Computed values

formula	case	functional	remark	result
amorphous In-Zn oxide (In:Zn = 5:1)	In atom (bonded to 6 O; 2.89 Å from the defect) at interstitial H (charge +1; as a hydroxyl; nearest metals In at 2.6 Å, In at 2.8 Å, In at 2.9 Å, In at 2.9 Å and In at 3.1 Å)	DFT (r2SCAN)	such values missed their lab check, which had only other elements; a learned potential made the glass	¹¹⁵In quadrupole coupling C_Q (eQV_zz/h) 206 MHz; EFG tensor asymmetry 0.81
amorphous indium gallium zinc oxide with an atomic ratio of In:Ga:Zn = 2:1:3	In atom (bonded to 6 O at 2.08 to 2.48 Å), defect-free, quenched sample 6	LAK on r²SCAN geometries	such values missed their lab check, which had only other elements; a learned potential made the glass	¹¹⁵In quadrupole coupling C_Q (eQV_zz/h) -206 MHz
amorphous In-Ga-Zn oxide (In:Ga:Zn = 3:1:1)	In atom (bonded to 6 O; 3.67 Å from the defect) at interstitial H (charge +1; as a hydroxyl; nearest metals In at 2.6 Å, In at 2.6 Å, In at 2.6 Å, Ga at 2.7 Å and In at 2.8 Å)	HSE06 on r²SCAN geometries	such values missed their lab check, which had only other elements; a learned potential made the glass; includes a lasting rearrangement of the glass	¹¹⁵In quadrupole coupling C_Q (eQV_zz/h) -160 MHz
amorphous In-Ga oxide (In:Ga = 3:1)	In atom (bonded to 6 O; 3.43 Å from the defect) at interstitial H (charge +1; as a hydroxyl; nearest metals Ga at 2.4 Å, In at 2.6 Å, In at 2.7 Å, In at 2.8 Å and In at 3.1 Å)	DFT (r2SCAN)	such values missed their lab check, which had only other elements; a learned potential made the glass	¹¹⁵In quadrupole coupling C_Q (eQV_zz/h) 163 MHz; EFG tensor asymmetry 0.49
amorphous In2O3	In atom (bonded to 5 O; 3.44 Å from the defect) at interstitial H (charge +1; as a hydroxyl; nearest metals In at 2.4 Å, In at 2.6 Å, In at 2.7 Å, In at 2.9 Å and In at 3.0 Å)	HSE06 on r²SCAN geometries	such values missed their lab check, which had only other elements; a learned potential made the glass	¹¹⁵In quadrupole coupling C_Q (eQV_zz/h) 240 MHz
amorphous ternary oxide containing indium and gallium in a mole ratio of 2 to 1	In atom (bonded to 6 O at 2.06 to 2.47 Å), defect-free, quenched sample 3	LAK on r²SCAN geometries	such values missed their lab check, which had only other elements; a learned potential made the glass; the sign means little, as η is near 1	¹¹⁵In quadrupole coupling C_Q (eQV_zz/h) 255 MHz
amorphous In-Ga-Zn oxide (In:Ga:Zn = 10:1:1)	In atom (with a share of the trapped electrons; neighbours O at 2.14, 2.15, 2.17 and 2.30 Å; nearest metal In at 3.00 Å; 1.72 Å from the defect) at an O vacancy (charge 0; the missing O was bonded to 4 In; nearest metals In at 1.7 Å, In at 2.0 Å, In at 2.5 Å, In at 2.9 Å and Zn at 3.7 Å)	LAK on r²SCAN geometries	such values missed their lab check, which had only other elements; a learned potential made the glass	¹¹⁵In quadrupole coupling C_Q (eQV_zz/h) 117 MHz; EFG tensor asymmetry 0.71
amorphous InGaZnO4	In atom (neighbours O at 2.12, 2.12, 2.14 and 2.16 Å; H at 1.80 Å; nearest metal Zn at 2.98 Å; 1.8 Å from the defect) at interstitial H (charge -1; as H on metal; nearest metals In at 1.8 Å, In at 2.2 Å, Zn at 2.4 Å, Ga at 3.1 Å and Ga at 3.3 Å)	LAK on r²SCAN geometries	such values missed their lab check, which had only other elements; a learned potential made the glass; usually not the lowest form at this charge; includes a lasting rearrangement of the glass	¹¹⁵In quadrupole coupling C_Q (eQV_zz/h) 327 MHz; EFG tensor asymmetry 0.54